We ran DFT-PBEsol on Y<sub>5</sub>Ni<sub>10</sub>Cu<sub>2</sub> [Imm2] and found that its density is 7.39 g/cm³, its energy above competing phases is 34 meV/atom and its states at Fermi level is 0.45 per eV per atom.